Simulation summary

According to SCAN+rVV10, MgCd$_3$STe$_3$ (space group No. 160) has an effective mass of electrons of 0.13 m_0. According to optB88-vdW, a N$_{\mathrm{i}}^{×}$ center in MnPdNi$_4$ (space group No. 216) (24-atom cell, from the pure elements) (remark: doubtful: it includes the strain energy of another functional's geometry) has a defect formation enthalpy ΔH$_f$ of 0.9 eV. According to r2SCAN50, a Cl$_{\mathrm{F}}$ center in InCdGaF$_6$ (space group No. 149) (1 in 18) has a computed width of the largest electronic gap close to E$_F$ of 6.302 eV and a computed HOMO-LUMO energy gap ΔE$_{HL}$ of 6.302 eV. According to r2SCAN+SOC, a neutral He interstitial in PdAg2GaF6 (space group P-1) (30-atom cell, from the pure elements) (remark: doubtful: it includes the strain energy of another functional's geometry) has a defect formation enthalpy ΔH$_f$ of 0.7 eV. At the HSE level, the (11-20) surface of Mo2Ru4CuAl (space group R-3m) (4.3 Å film) shows a near-Fermi-level density of states (DOS, window half-width ≈ 0.2 eV) of 0.590 states/eV per atom. At the GGA-PBEsol level, NaNbO3 (space group R3c) shows a relative permittivity ε$_r$ (electronic contribution, averaged over directions) of 5.372, a n$_∞$ (orientational average) of 2.318 and a n$_e$ − n$_o$ of -0.070. At the DFT-LDA level, a sheet of TiSn2S6 (space group P-31m) (1 layer) shows a computed lowest direct bandgap of 0.520 eV. According to HSE06+D3, a two-dimensional (2D) nanosheet of SiTe (silicon monotelluride) (space group No. 36) (3 layers) has a VBM depth below vacuum of 4.9 eV.